Computed values

r2SCAN predicts that an O atom (bonded to 3 Ga; 3.37 Å from the defect) at an O vacancy holding one H (charge +1; as H on metal; the missing O was bonded to 3 Ga; nearest metals Ga at 1.8 Å, Ga at 2.0 Å, Ga at 2.3 Å, Ga at 3.1 Å and Ga at 3.2 Å) in amorphous Ga2O3 (remark: such values missed their lab check; a learned potential made the glass) has a quadrupole coupling C_Q of ¹⁷O of 6.37 MHz and a field-gradient asymmetry η of 0.22.
ωB97M-V/SMD//B3LYP-D4 with 12 explicit outer waters predicts that [Si(C2H5O2)(OH)3] in aqueous solution (tetrahedral, singlet, ligand bound by 1 alcohol O, protonated at alcohol O; ligand, in any protonation state: ethylene glycol) has a total intrinsic atomic orbital charge on the outer waters of 0.07 e.
r2SCAN gives a Zn atom (bonded to 4 O; 2.96 Å from the defect) at an O vacancy holding two H (charge +2; as one H on metal and a hydroxyl; the missing O was bonded to 2 In and 1 Ga; nearest metals Ga at 1.9 Å, In at 2.0 Å, In at 2.3 Å, Ga at 3.3 Å and Zn at 3.6 Å) in a-InGaZnO4 (cooling rate 3 K/ps) (remark: such values missed their lab check; a learned potential made the glass) a quadrupole coupling C_Q of ⁶⁷Zn of 31.4 MHz and a field-gradient asymmetry η of 0.69.
r2SCAN gives B on Si's site next to interstitial H in α-quartz SiO2 in P3221 (charge 0, C1 symmetry, local vibrational mode: the highest of 7, mainly a stretch of O-H) a share of the mode's kinetic energy (on the defect's H) of 0.94, a share of the mode's kinetic energy (on an O 0.97 Å from the defect's H) of 0.06 and an angle of the motion from the c axis (for the defect's H) of 67 degrees.
PBEsol on HSE06 geometries gives F_O in baddeleyite-type HfO2 (charge 0, spin 1/2, on the O site with 3 Hf at a mean 2.08 Å, about C1 symmetry, nucleus: F with 3 Hf at 2.18 to 2.26 Å and 1 O at 2.48 Å, part of the defect, 2.21 Å from the atom with the most spin) (remark: in a test radical the isotropic part was over 25% off the all-electron value) an isotropic ¹⁹F hyperfine coupling a of 8.22 MHz and an axial ¹⁹F hyperfine coupling b (A∥ = a + 2b) of 4.55 MHz.
LAK predicts that FeTi in Pm-3m, No. 221 (r2SCAN-relaxed structure) has a ballistic conductance per area (across the (001) plane) of 0.302 ×10¹⁵ S/m², a ballistic conductance per area (across the (110) plane) of 0.299 ×10¹⁵ S/m² and a ballistic conductance per area (across the (111) plane) of 0.301 ×10¹⁵ S/m².
r²SCAN+rVV10 predicts that a free-standing α-Al2O3(0001) thin film (corundum, R-3c, 8 cation layers) (hkl for a 4.8 × 4.8 × 13.0 Å cell, surface substitution of 1 × (2 N for 3 O) per 20 Å² cell per side) (remark: not checked against measurements; it may have no barrier to the lower form; only metastable) has a polar displacement of the cations relative to the anions in the film's middle (in-plane magnitude) of 0.021 Å and a polar displacement of the cations relative to the anions in the film's middle (out-of-plane magnitude) of 0.025 Å.
LAK ΔSCF on r²SCAN geometries predicts that an O atom (bonded to 2 Hf at 1.98 to 2.04 Å and 1 Ti at 2.22 Å; 2.2 Å into the amorphous HfO2 from the electrode's outer plane) in a stack of amorphous HfO2 between TiN(001) electrodes (remark: atoms' shifts narrowly missed their lab check; one small model of the interface; the stack has a lower, rebuilt form; the oxide's binding energies are probably too high) has a core-level O 1s binding energy (from the Fermi level, calibrated to one measured line) of 531.09 eV.